CdReO₄Br (C2/m) | r2SCAN meta-GGA | occupation n_4p per Br atom: 5.6 | occupied Br 4p band centre relative to the VBM: -1.04 eV
Ge₂OF₂ (C2/m) | r2SCAN+rVV10 | electron mass 15° off the [101̄] direction: 0.95 m0 | electron effective mass along the b axis: 1.1 m0 | electron mass 18° off the [101] direction: 3.7 m0
Pt₂NbGa (P6₃/mmc) | r2SCAN meta-GGA | (ρλ)_max (worst transport axis): 24.8 ×10⁻¹⁶ Ω m²
Sc₅CAs₂ (Pbam) | r2SCAN meta-GGA | average QTAIM charge of Sc: 1.34 e | average QTAIM charge of C: -2.48 e | average QTAIM charge of As: -2.10 e